Crystal	Symmetry	System	Method	Result
La1 Pd1 Rh1 Ti2	I4mm, tetragonal	-	DFT (LDA)	DOS near EF (about ±0.2 eV) 0.788 states/eV per atom
C2 Ti1 W2	Immm, orthorhombic	-	DFT-PBEsol	DOS near EF (about ±0.2 eV) 0.412 states/eV per atom
ordered ZnS0.25Se0.75	Pmmm, orthorhombic	-	optB88-vdW	DOS near EF (about ±0.2 eV) 0.332 states/eV per atom
GeSiC	Imm2	-	WC	DOS near EF (about ±0.2 eV) 0.109 states/eV per atom
Al3 Ga1 N3 P1	P3m1, trigonal	-	DFT (r2SCAN)	DOS near EF (about ±0.2 eV) 0.132 states/eV per atom
HfCo3	Pm-3m	-	SCAN	DOS near EF (about ±0.2 eV) 0.359 states/eV per atom; avg. Fermi velocity vF 3.034 10⁵ m/s; degree of spin polarisation around EF -91.43 %; largest atomic spin magnetic moment 1.154 Bohr magnetons
Cu1 Mg1 Se4 Zn2	I-42m, tetragonal	lattice parameters set to MgAgZn2Se4 values	r²SCAN+SOC	DOS near EF (about ±0.2 eV) 0.656 states/eV per atom
Ga1 Mg1 Pd2	Cmcm, orthorhombic	-	LDA (VWN)	DOS near EF (about ±0.2 eV) 0.391 states/eV per atom